DFT results

## Sr<sub>2</sub>CuAg in No. 123
PET-OMAD-S (machine-learned potential) results
remark: without LO-TO splitting
highest-frequency Γ mode without LO–TO splitting: 130 cm-1

## Ti<sub>4</sub>TaCo<sub>3</sub> in No. 123, ε_[110] = +0.8%, uniaxial
r2SCAN results
remark: without LO-TO splitting
highest-frequency Γ mode without LO–TO splitting: 322 cm-1

## Ba<sub>2</sub>BN<sub>2</sub>Cl in No. 166
PET-OMAD-S (machine-learned potential) results
remark: without LO-TO splitting
highest-frequency Γ mode without LO–TO splitting: 1705 cm-1

## Nb2Mo3 in R-3m
HSE06 results
remark: without LO-TO splitting
highest-frequency Γ mode without LO–TO splitting: 252 cm-1

## KMgZnBO3Br2 in R3
PBEsol results
remark: without LO-TO splitting
highest-frequency Γ mode without LO–TO splitting: 1254 cm-1

## Mg<sub>2</sub>Al<sub>2</sub>S<sub>3</sub>Te<sub>2</sub> in No. 164, 3 GPa
rVV10 results
remark: without LO-TO splitting
highest-frequency Γ mode without LO–TO splitting: 561 cm-1

## RbIrF<sub>6</sub> in No. 166
r2SCAN results
remark: without LO-TO splitting
highest-frequency Γ mode without LO–TO splitting: 662 cm-1

## WPt2 in Immm, -0.75% uniaxial strain along [100]
EAM (force field) results
remark: without LO-TO splitting
highest-frequency Γ mode without LO–TO splitting: 135 cm-1

## Ir<sub>6</sub>Zn<sub>3</sub>ZrAl<sub>2</sub> in No. 71, (100)-plane biaxial strain: +1.5%
PBEsol results
remark: without LO-TO splitting
highest-frequency Γ mode without LO–TO splitting: 316 cm-1

## B19 VPt, ε_[010] = -0.8%, uniaxial
MEAM (force field) results
remark: without LO-TO splitting
highest-frequency Γ mode without LO–TO splitting: 309 cm-1

## chalcopyrite ZnSnN2 in I-42d, at 5 GPa
SevenNet-l3i5+D3(BJ) (machine-learned potential) results
remark: without LO-TO splitting
highest-frequency Γ mode without LO–TO splitting: 679 cm-1

## BaCaOS in No. 186
r2SCAN+D4 results
remark: without LO-TO splitting
highest-frequency Γ mode without LO–TO splitting: 551 cm-1

## CaLaAgCu in F-43m
PET-OMat-S (machine-learned potential) results
remark: without LO-TO splitting
highest-frequency Γ mode without LO–TO splitting: 167 cm-1

## BaTiP2 in R-3m, on the lattice of BaZrP2
HSE06 results
remark: without LO-TO splitting
highest-frequency Γ mode without LO–TO splitting: 280 cm-1

## RbCrS<sub>2</sub> in No. 160
r2SCAN results
remark: without LO-TO splitting
highest-frequency Γ mode without LO–TO splitting: 332 cm-1

## Cu<sub>3</sub>Si<sub>2</sub> in No. 166, [0001]–[1-100] shear strain: +3.38%
PET-OMAD-S (machine-learned potential) results
remark: without LO-TO splitting
highest-frequency Γ mode without LO–TO splitting: 340 cm-1